DFT results

formula, system, theory, remark, "Pd 3d5/2 BE (vs. E_F, one-point calibration to experiment) [eV]", palladium 3d5/2 core-electron binding energy shift (ΔCEBE) from the same level in the substrate [eV]
uncovered (111) face of palladium, "surface Pd atom (bonded to H and 9 Pd; level with the adsorbate-free surface's top heavy atom; one of 3 alike) beside the adsorbed product of the step N2H4 → NHNH2* + H* (N2H4 dissociates at a bond to H), coverage 0.95 per nm²", RPBE ΔSCF on r2SCAN+rVV10 geometries, the product may have lower forms, 335.02, -0.07